[rev-vdW-DF2] YRu2Hg3 (P6/mmm) (remark: doubtful: it includes the strain energy of another functional's geometry): energy of formation = 0.3 eV per atom
[PBEsol] monoclinic Sc3Si4Zn2 (C2/m): energy of formation = -0.6 eV per atom
[r2SCAN] HfZr2CrC4 (P1), P1 order: energy of formation = -0.7 eV per atom
[vdW-DF2] orthorhombic FeNi4Pt3 (Immm) (remark: doubtful: it includes the strain energy of another functional's geometry): energy of formation = 0.0 eV per atom